optB88-vdW//r²SCAN+rVV10 predicts that an inhibitor layer of butanoic acid (bound by nPrCOOH → C4H7O* + O* + ½ H2) on clean (110) surface of tungsten (1.48 nm² periodic slab model) (remark: r2SCAN+rVV10 missed its lab check on layers' densities and losses; the first product reacted further) has a reaction energy per added molecule (from 4 to 4.7 per nm²) of -1.81 eV.

optB88-vdW on rev-vdW-DF2 geometries predicts that an ordered monolayer of the carboxylic acid C7H6O2 (R-COOH → RCOO* + ½ H2, R = phenyl) on pristine (111) facet of Cu (remark: not checked against measurements; a small difference, which magnifies errors) has a reaction energy per added molecule (on going from 3.64 to 4.55 per nm², negative if favourable) of -1.8 eV and a reaction energy per added molecule (on going from 4.55 to 5.21 per nm², negative if favourable) of -0.1 eV.